Simulation summary

Compound	Space group	Functional	Result
Ti3P-type Nb3Si	P42/n	DFT (r2SCAN)	shortest Nb–Si bond length 2.58 Å
Sr3Mn2RhO9 (strontium manganese rhodium oxide)	P-3m1	r²SCAN+U	shortest Mn–O bond length 1.91 Å; shortest Rh–O bond length 1.97 Å; shortest Sr–O bond length 2.72 Å
KIr2O6	P-31m	DFT (r2SCAN)	shortest Ir–O bond length 1.93 Å; shortest K–O bond length 2.75 Å
Ba3Sr3As2P4	P-62m	r²SCAN+rVV10	distance between nearest phosphorus atoms 2.37 Å; distance between nearest arsenic atoms 2.43 Å; shortest Ba–P bond length 3.14 Å; shortest Sr–As bond length 3.27 Å
Cs2NaGeSb2	Ibam	r²SCAN+rVV10	shortest Ge–Sb bond length 2.82 Å; shortest Na–Sb bond length 3.17 Å; shortest Cs–Sb bond length 3.79 Å
Ca3BN3	P6_3/m	DFT (r2SCAN)	shortest B–N bond length 1.53 Å; shortest Ca–N bond length 2.29 Å
NaCe2(PO4)3	Cc	DFT (r2SCAN)	shortest P–O bond length 1.52 Å; shortest Ce–O bond length 2.27 Å; shortest Na–O bond length 2.37 Å
Na3Mn2Te4 (sodium manganese telluride)	C2/c	r²SCAN+rVV10	shortest Mn–Te bond length 2.67 Å; shortest Na–Te bond length 3.13 Å
Sr2NiH6 (strontium nickel hydride)	Cmce	DFT (r2SCAN)	shortest Ni–H bond length 1.53 Å; shortest Sr–H bond length 2.41 Å
Ba-Zn-Al compound Ba4Zn2Al3	C2/m	DFT (r2SCAN)	shortest Zn–Al bond length 2.64 Å; distance between nearest aluminum atoms 2.69 Å; shortest Ba–Zn bond length 3.43 Å
CsLiSiAs2	Cmme	r²SCAN+rVV10	shortest Si–As bond length 2.38 Å; shortest Li–As bond length 2.43 Å; shortest Cs–As bond length 3.64 Å
Hf-Zr-Co compound HfZrCo2	Fm-3m	DFT (r2SCAN)	shortest Hf–Co bond length 2.76 Å; shortest Zr–Co bond length 2.76 Å
Ba-Mg-Sn compound BaMg6Sn6	Immm	DFT (r2SCAN)	distance between nearest tin atoms 2.86 Å; shortest Mg–Sn bond length 2.96 Å; shortest Ba–Sn bond length 3.35 Å
MgGaSi (magnesium gallium silicide)	Pnma	DFT (r2SCAN)	shortest Ga–Si bond length 2.51 Å; shortest Mg–Si bond length 2.79 Å
C10H10MnN8O6	P-1	r²SCAN+rVV10	shortest O–H bond length 0.98 Å; shortest N–H bond length 1.04 Å; shortest C–H bond length 1.08 Å; shortest C–O bond length 1.26 Å; shortest C–N bond length 1.33 Å; shortest Mn–O bond length 2.16 Å
Mn-Pd-Al compound MnPd4Al	Cmmm	DFT (r2SCAN)	shortest Mn–Pd bond length 2.60 Å; shortest Pd–Al bond length 2.60 Å
Mg2Cu3Ge2 (magnesium copper germanide)	C2/m	DFT (r2SCAN)	shortest Cu–Ge bond length 2.49 Å; shortest Mg–Cu bond length 2.77 Å
TiAu8Al2	C2/m	DFT (r2SCAN)	shortest Au–Al bond length 2.52 Å; shortest Ti–Au bond length 2.72 Å
La-Pd-Al compound LaPdAl6	P4/mmm	DFT (r2SCAN)	distance between nearest aluminum atoms 2.51 Å; shortest Pd–Al bond length 2.56 Å; shortest La–Al bond length 3.31 Å
Zr-Sn compound Zr3Sn	Cmcm	DFT (r2SCAN)	distance between nearest zirconium atoms 2.98 Å; shortest Zr–Sn bond length 3.03 Å
BaRh12Si6 (barium rhodium silicide)	R-3m	DFT (r2SCAN)	shortest Rh–Si bond length 2.36 Å; shortest Ba–Rh bond length 3.44 Å
Ba6S5F	C2/m	r²SCAN+rVV10	shortest Ba–F bond length 3.10 Å; shortest Ba–S bond length 3.13 Å
BaWN3 (barium tungsten nitride)	C2	DFT (r2SCAN)	distance between nearest nitrogen atoms 1.33 Å; shortest W–N bond length 1.77 Å; shortest Ba–N bond length 2.72 Å
C21H21ClO3Sn	R3	r²SCAN+rVV10	shortest H–C bond length 1.08 Å; shortest C–O bond length 1.36 Å; distance between nearest carbon atoms 1.38 Å; shortest Sn–C bond length 2.13 Å; shortest Sn–Cl bond length 2.37 Å
PtTe2 (platinum telluride)	P6_3mc	r²SCAN+rVV10	shortest Pt–Te bond length 2.69 Å
MgIrPdZn	Pmmm	DFT (r2SCAN)	shortest Ir–Zn bond length 2.63 Å; shortest Mg–Pd bond length 2.63 Å
Hf4PTe5	C2/m	r²SCAN+rVV10	shortest Hf–P bond length 2.52 Å; shortest Hf–Te bond length 2.84 Å
C10H16N10S2Zn	C2/c	r²SCAN+rVV10	shortest N–H bond length 1.02 Å; shortest C–H bond length 1.09 Å; shortest C–N bond length 1.18 Å; shortest C–S bond length 1.61 Å; shortest Zn–N bond length 1.93 Å
C14H15F6IrO	P-1	r²SCAN+rVV10	shortest H–C bond length 1.09 Å; shortest C–O bond length 1.15 Å; shortest C–F bond length 1.33 Å; distance between nearest carbon atoms 1.43 Å; shortest Ir–C bond length 1.84 Å
Ti-Fe-Co compound Ti4Fe3Co2	P-3m1	DFT (r2SCAN)	shortest Fe–Co bond length 2.51 Å; shortest Ti–Co bond length 2.55 Å; shortest Ti–Fe bond length 2.56 Å
Y-Ni-Zn compound Y3NiZn3	Imm2	DFT (r2SCAN)	shortest Ni–Zn bond length 2.40 Å; distance between nearest zinc atoms 2.58 Å; shortest Y–Ni bond length 2.77 Å; shortest Y–Zn bond length 2.98 Å
K2CaZn2O4 (potassium calcium zinc oxide)	C2/m	DFT (r2SCAN)	shortest Zn–O bond length 1.90 Å; shortest Ca–O bond length 2.33 Å; shortest K–O bond length 2.84 Å